{"formula": "NiSb₃", "sg": "No. 204", "case": "at the r2SCAN equilibrium geometry", "xc": "LAK + Boltzmann transport with a constant mean free path", "remark": "not checked against measurements", "relative resistivity change in a transverse magnetic field (orbital effect, averaged over three axes, B times mean free path of 100 T nm) [%]": 3.5, "relative resistivity change in a transverse magnetic field (orbital effect, averaged over three axes, B times mean free path of 1000 T nm) [%]": 49, "longitudinal orbital magnetoresistance Δρ/ρ at Bℓ = 100 T nm, averaged over three axes [%]": 1.5, "longitudinal orbital magnetoresistance Δρ/ρ at Bℓ = 1000 T nm, averaged over three axes [%]": 17}
{"formula": "YRh3C", "sg": "Pm-3m", "case": "r2SCAN structure", "xc": "HSE06 + Boltzmann transport with a constant mean free path", "remark": "not checked against measurements", "relative resistivity change in a transverse magnetic field (orbital effect, averaged over three axes, B times mean free path of 100 T nm) [%]": 0.83, "relative resistivity change in a transverse magnetic field (orbital effect, averaged over three axes, B times mean free path of 1000 T nm) [%]": 52, "longitudinal orbital magnetoresistance Δρ/ρ at Bℓ = 100 T nm, averaged over three axes [%]": 0.074, "longitudinal orbital magnetoresistance Δρ/ρ at Bℓ = 1000 T nm, averaged over three axes [%]": 0.98}